trigonal AgCrO4Rb (space group P31c, no. 159); HSE06 hybrid DFT; calculated band gap 3.57 eV
monoclinic CuO3P (space group C2/m, no. 12); HSE06 hybrid DFT; calculated band gap 3.07 eV
trigonal Cu2LaNdO4 (space group P-3m1, no. 164); HSE06 hybrid DFT (remark: 4f levels left out); calculated band gap 3.78 eV
orthorhombic Ba2NpSe4 (space group Pbam, no. 55); r2SCAN+rVV10; calculated band gap 1.07 eV
monoclinic ordered TlSn0.5Ge0.5Cl3 (space group Cm, no. 8); HSE06 hybrid DFT; calculated band gap 3.67 eV
tetragonal Cu2NbNdO8Ra2 (space group P4/mmm, no. 123); HSE06 hybrid DFT (remark: 4f levels left out); calculated band gap 2.50 eV
trigonal ordered Ba1.5Ca0.5SnO3 (space group P-3m1, no. 164); HSE06 hybrid DFT; calculated band gap 2.56 eV
La2TaON3 (space group Immm); HSE06 hybrid DFT; calculated band gap 1.26 eV
monoclinic CrFInO4 (space group C2/m, no. 12); HSE06 hybrid DFT; calculated band gap 3.82 eV
rhombohedral Br6OsRb (space group R-3m, no. 166); HSE06 hybrid DFT; calculated band gap 1.32 eV
SrLa4ON4 (space group I4/m); HSE06 hybrid DFT; calculated band gap 1.38 eV
monoclinic Ba3Pd4Sn2 (space group C2/m, no. 12); r2SCAN meta-GGA; calculated band gap 0.00 eV
triclinic KRbS3Sn (space group P-1, no. 2); HSE06 hybrid DFT; calculated band gap 3.40 eV
orthorhombic Cd2MgSe3 (space group Imm2, no. 44); GW (G₀W₀@r2SCAN); calculated band gap 2.59 eV
tetragonal BaCa2PSb (space group P4mm, no. 99); HSE06 hybrid DFT; calculated band gap 2.18 eV
tetragonal MnRh5S (space group P4/mmm, no. 123); HSE06 hybrid DFT; calculated band gap 0.00 eV
BaAg2MgF6 (space group P21/c); r2SCAN meta-GGA; calculated band gap 2.72 eV
MgGeS3 (space group P21/c); HSE06 hybrid DFT; calculated band gap 3.56 eV
Rb2TmInI6 (space group R-3); HSE06 hybrid DFT (remark: 4f levels left out); calculated band gap 3.25 eV
cubic silicon pyrophosphate (space group Pa-3, no. 205); HSE06 hybrid DFT; calculated band gap 7.94 eV
orthorhombic CaSe3Sn2 (space group Immm, no. 71); HSE06 hybrid DFT; calculated band gap 0.75 eV
rhombohedral CrGeSe3 (space group R-3, no. 148); HSE06 hybrid DFT; calculated band gap 1.58 eV
orthorhombic CdFrS3Y (space group Cmcm, no. 63); HSE06 hybrid DFT; calculated band gap 3.67 eV
NaAgSrBr4 (space group Imma); HSE06 hybrid DFT; calculated band gap 4.20 eV
orthorhombic AlCo9La2 (space group Cmmm, no. 65); HSE06 hybrid DFT; calculated band gap 0.00 eV
Rb3Sr(BO3)2 (space group P-3m1); HSE06 hybrid DFT; calculated band gap 0.00 eV
cubic Am2O7Sn2 (space group Fd-3m, no. 227); HSE06 hybrid DFT; calculated band gap 2.50 eV
monoclinic Cl6CsPuSn (space group C2, no. 5); HSE06 hybrid DFT; calculated band gap 3.47 eV
C15H13NO2 (space group P-1); HSE06 hybrid DFT; calculated band gap 2.22 eV
cubic AgPdPtSb (space group F-43m, no. 216); HSE06 hybrid DFT; calculated band gap 0.00 eV
orthorhombic Ag2La6Pd (space group Amm2, no. 38); r2SCAN meta-GGA; calculated band gap 0.00 eV
rhombohedral Eu3O6U (space group R-3, no. 148); r2SCAN meta-GGA; calculated band gap 0.00 eV